Task: estimate the r2SCAN+U result for monoclinic NaCu2ScF8 (C2/m, No. 12) (remark: the magnetic order is undecided).
Answer: magnetization M 0.00 Bohr magnetons per atom